Simulation summary

According to r2SCAN+rVV10, a gain peak (mostly the symmetric N-H stretch of NH2 bonded to two Ru) in the infrared difference spectrum (after less before, reacting groups only, field normal to the surface, 20 cm-1 line width) of the step N2H4 → NH2* + NH2* (N2H4 dissociates at its N-N bond) on bare ruthenium (0001) substrate (1.0 nm² cell) (remark: not checked against measurements; the product may have lower forms) has a height-matched single-line IR intensity gained per simulation cell of 1.3 km/mol.

According to r2SCAN+rVV10, a gain peak (mostly the O-H stretch of weakly hydrogen-bonded OH bonded to Si) in the infrared difference spectrum (after less before, reacting groups only, field normal to the surface, 20 cm-1 line width) of the step O-HfBr3* + H → O-HfBr2* + HBr (earlier: HfBr4 binds at O-H and loses Br as HBr) on Q³ α-cristobalite SiO<sub>2</sub>(101) surface (4.9 SiOH nm⁻²) (1.6 nm² cell) (remark: not checked against measurements; the product may have lower forms) has a height-matched single-line IR intensity gained per simulation cell of 130 km/mol.